1. tetragonal ScIrPdB2 (I-4m2): MACE-MPA-0 (machine-learned potential) (remark: without LO-TO splitting) top optical phonon 502 cm-1
2. cubic CoNiAs (F-43m): MACE-MPA-0 (machine-learned potential) (remark: without LO-TO splitting) top optical phonon 263 cm-1
3. trigonal ordered Ta0.25Nb1.75N (P3m1): MACE-MPA-0 (machine-learned potential) (remark: without LO-TO splitting) top optical phonon 604 cm-1
4. monoclinic Ba2Pd2TeSeO12 (C2): PBEsol (remark: without LO-TO splitting) top optical phonon 660 cm-1
5. orthorhombic C6H13ClN2 (Cmc2_1), pressurized to 3 GPa: MACE-MPA-0+D3(BJ) (machine-learned potential) (remark: doubtful: it relaxed to a cell whose proportions differ from the given one's by over 8%; without LO-TO splitting) top optical phonon 3096 cm-1
6. TiMnCo2 (P4/mmm): MACE-MPA-0 (machine-learned potential) (remark: without LO-TO splitting) top optical phonon 267 cm-1
7. tetragonal ZrWO4 (I4_1/amd): SevenNet-0 (machine-learned potential) (remark: without LO-TO splitting) top optical phonon 526 cm-1
8. rhombohedral KInF3 (R-3): SevenNet-l3i5 (machine-learned potential) (remark: without LO-TO splitting) top optical phonon 426 cm-1
9. tetragonal Sr2Au2Bi (P4/mbm): MACE-MPA-0 (machine-learned potential) (remark: without LO-TO splitting) top optical phonon 117 cm-1
10. Zn6S3Se2Te (R3m): PET-OMat-S (machine-learned potential) (remark: without LO-TO splitting) top optical phonon 316 cm-1
11. trigonal UBi2O6 (P-3m1), (0001) in-plane biaxial strain of +3%, no out-of-plane cell relaxation: r²SCAN (remark: without LO-TO splitting) top optical phonon 630 cm-1
12. Sn3Cd3SSe5 (P3m1): PET-OMat-S (machine-learned potential) (remark: without LO-TO splitting) top optical phonon 187 cm-1
13. C2H12F6N6Ti (C2/m), at 8 GPa: r²SCAN+D3(BJ) (remark: without LO-TO splitting) top optical phonon 3689 cm-1
14. B2 Mo0.5W0.5 (Pm-3m): EAM (force field) (remark: without LO-TO splitting) top optical phonon 196 cm-1
15. rhombohedral CsIO3 (R3m), -0.8% isotropic strain within the (0001) plane: PBEsol (remark: without LO-TO splitting) top optical phonon 703 cm-1
16. monoclinic Hf2PtSi2 (C2/m): PBEsol (remark: without LO-TO splitting) top optical phonon 452 cm-1